DFT results

Crystal, Space group, System, Method, Remark, Result
MnFe7, I4/mmm, -, PBEsol, without LO-TO splitting, highest-frequency Γ mode without LO–TO splitting 316 1/cm
TiMoC, R3m, "point defect V_Ti⁰ (site 1 of 2), 24-atom cell, from the pure elements", TPSS, doubtful: it includes the strain energy of another functional's geometry, defect formation enthalpy ΔHf 4.28 eV
La8Zn, I4/mmm, "(110) surface, 15.1 Å film", HSEsol, -, calculated band-gap energy 0.00 eV
InGa3PAs3, Pmm2, "point defect V_Ga⁰ (next to 4 As), 32-atom cell, from the pure elements", vdW-DF-cx, doubtful: it includes the strain energy of another functional's geometry, defect formation enthalpy ΔHf 3.05 eV
FeB4, Pnnm, "Cu substituting for Fe, 1 in 8", r2SCAN, -, average DOS within approximately ±0.4 eV of the Fermi level 0.306 states/eV per atom
Co13Pd, Cm, "point defect V_Co⁰ (site 3 of 13), 42-atom cell", HSE06, "doubtful: the run may have ended in a false, metastable or unconverged electronic or spin state", average DOS within approximately ±0.4 eV of the Fermi level 0.285 states/eV per atom; spin polarisation near the Fermi level -35.83 %; M_tot per cell 73.84 μ_B; maximum site-projected spin moment 2.158 μ_B
Mo2IrNiGe2, P-4m2, "(001) surface, 18.9 Å film", r²SCAN+rVV10, -, average DOS within approximately ±0.2 eV of the Fermi level 0.665 states/eV per atom; spin polarisation near the Fermi level -0.68 %; maximum site-projected spin moment 0.887 μ_B
CeRu4Sn6, I-42m, "(001) surface, 14.6 Å film", HSE06, -, surface energy 1.56 J m-2
stannite Cu2HgSnSe4, -, "point defect Cr_Cu, 1 in 8", r2SCAN, "doubtful: the moment doesn't fit the electron count, so bands are partly filled on this k-mesh", M_tot per cell 4.63 μ_B; maximum site-projected spin moment 3.848 μ_B
RbGaBiH, P3m1, "point defect Se_Bi, 1 in 9", PET-OMAD-S (machine-learned potential), -, energy of substitution -0.93 eV
RuNbO4, P-42_1m, -, MACE-MPA-0 (machine-learned potential), -, mean atomic volume 11.5 A^3/atom
ScAg4, I4/m, "(110) surface, 13.8 Å film", PBEsol, -, average DOS within approximately ±0.2 eV of the Fermi level 0.559 states/eV per atom
La2WN4, Fddd, "(001) surface, 13.1 Å film", PBEsol, -, valence band maximum below the vacuum level 5.06 eV
Ba4MgZn3Ge4, Imm2, -, SevenNet-0 (machine-learned potential), -, arithmetic mean of the Voigt and Reuss shear moduli 12.48 GPa; E_VRH 33.40 GPa; highest phonon frequency at q = 0 for the cell used in the calculation 231.3 1/cm; mixing energy relative to BaZnGe and BaMgGe in the P63/mmc structure 3.704 meV atom⁻¹; Voigt-Reuss-Hill Poisson ratio ν_VRH 0.338; longitudinal sound velocity vl (polycrystalline) 3.188 km s⁻¹
Ta2CN, P-6m2, -, MS1, doubtful: it includes the strain energy of another functional's geometry, formation enthalpy -0.62 eV/atom
Ti5Sb, Cmmm, "(010) surface, 6.5 Å film", LDA, -, average DOS within approximately ±0.2 eV of the Fermi level 2.192 states/eV per atom